Computed values

ScMo2Al4 (space group I4/mmm); MACE-MPA-0 (machine-learned potential); G$_{VRH}$ 64.75 GPa; VRH Young's modulus 165.2 GPa; single-crystal elastic constant C11 186.4 GPa; single-crystal elastic constant C12 96.04 GPa; single-crystal elastic constant C13 64.79 GPa; single-crystal elastic constant C33 287.0 GPa
rock-salt CdS (space group Fm$\bar{3}$m); PBEsol; G$_{VRH}$ 38.47 GPa; VRH Young's modulus 100.2 GPa; single-crystal elastic constant C11 144.0 GPa; single-crystal elastic constant C12 54.32 GPa; single-crystal elastic constant C44 34.71 GPa; polycrystalline Poisson's ratio ν (Hill average) 0.302; vs observed: CdS (P63mc): Young's modulus = 45 GPa, Poisson's ratio = 0.38; CdS (hexagonal, P63mc): shear modulus = 15 GPa (293 K, polycrystal average from single-crystal data)
TiMo2Al (space group F-43m); EAM (force field); G$_{VRH}$ 51.84 GPa; VRH Young's modulus 138.1 GPa; single-crystal elastic constant C11 183.4 GPa; single-crystal elastic constant C12 113.7 GPa; single-crystal elastic constant C44 67.63 GPa; polycrystalline Poisson's ratio ν (Hill average) 0.332
Co$_{4}$Hf$_{3}$Ge$_{2}$Si$_{2}$ (space group Immm); PET-OMat-S (machine-learned potential); G$_{VRH}$ 104.0 GPa; VRH Young's modulus 259.9 GPa; maximum zone-centre vibrational frequency of the computational cell 418.2 cm⁻¹; polycrystalline Poisson's ratio ν (Hill average) 0.250; polycrystalline longitudinal sound velocity 5.514 km s⁻¹; polycrystalline transverse sound velocity 3.183 km s⁻¹
Ga$_{3}$InSe$_{4}$Te$_{2}$ (space group Cm); PET-OMat-S (machine-learned potential); G$_{VRH}$ 14.33 GPa; VRH Young's modulus 34.91 GPa; polycrystalline Poisson's ratio ν (Hill average) 0.218
intermetallic Fe$_{2}$Pd$_{8}$Ag (space group C2/m); MACE-MPA-0 (machine-learned potential); G$_{VRH}$ 51.87 GPa; VRH Young's modulus 139.2 GPa; polycrystalline Poisson's ratio ν (Hill average) 0.342; polycrystalline longitudinal sound velocity 4.504 km s⁻¹; polycrystalline transverse sound velocity 2.208 km s⁻¹; elastic Debye temperature θ$_{D}$ 298.1 K
Zr3TiVN5 (space group Imm2); MACE-MPA-0 (machine-learned potential) (remark: not the ground state); G$_{VRH}$ 117.3 GPa; VRH Young's modulus 302.1 GPa; polycrystalline Poisson's ratio ν (Hill average) 0.287; polycrystalline longitudinal sound velocity 7.742 km s⁻¹; polycrystalline transverse sound velocity 4.230 km s⁻¹; elastic Debye temperature θ$_{D}$ 627.6 K
iron nickel boride FeNi$_{5}$B$_{4}$ (space group C2/m); MACE-MPA-0 (machine-learned potential); G$_{VRH}$ 72.52 GPa; VRH Young's modulus 197.6 GPa; maximum zone-centre vibrational frequency of the computational cell 674.7 cm⁻¹; polycrystalline Poisson's ratio ν (Hill average) 0.362; polycrystalline longitudinal sound velocity 6.693 km s⁻¹; polycrystalline transverse sound velocity 3.112 km s⁻¹
Ga$_{3}$Al$_{5}$Cd$_{6}$Pt$_{2}$Sr$_{4}$ (space group Fmm2); PET-MAD-S 1.6 (machine-learned potential); G$_{VRH}$ 21.29 GPa; VRH Young's modulus 56.65 GPa; maximum zone-centre vibrational frequency of the computational cell 307.4 cm⁻¹; excess enthalpy over a mechanical mixture of P$\bar{4}$m2 Sr$_{2}$PtCd$_{3}$Ga$_{4}$ and P$\bar{4}$m2 Sr$_{2}$PtCd$_{3}$Al$_{4}$ -3.944 meV/atom; polycrystalline Poisson's ratio ν (Hill average) 0.330; polycrystalline longitudinal sound velocity 3.619 km s⁻¹
intermetallic Pd$_{3}$PtCd$_{2}$ (space group P4/mmm); PET-OMat-S (machine-learned potential); G$_{VRH}$ 44.45 GPa; VRH Young's modulus 120.1 GPa; single-crystal elastic constant C11 177.7 GPa; single-crystal elastic constant C12 93.42 GPa; single-crystal elastic constant C13 124.8 GPa; single-crystal elastic constant C33 170.0 GPa
hafnium zirconium selenide Hf$_{4}$ZrSe$_{10}$ (space group C2/m); PET-OMAD-S+D3(BJ) (machine-learned potential); G$_{VRH}$ 32.57 GPa; VRH Young's modulus 78.08 GPa; polycrystalline Poisson's ratio ν (Hill average) 0.199
Al$_{4}$Se$_{3}$STe$_{2}$ (space group Cm); PBEsol; G$_{VRH}$ 17.53 GPa; VRH Young's modulus 42.66 GPa; maximum zone-centre vibrational frequency of the computational cell 444.7 cm⁻¹; excess enthalpy over a mechanical mixture of I41md Al$_{2}$Se$_{2}$Te and I41md Al$_{2}$S$_{2}$Te 0.596 meV/atom; polycrystalline Poisson's ratio ν (Hill average) 0.216; polycrystalline longitudinal sound velocity 3.539 km s⁻¹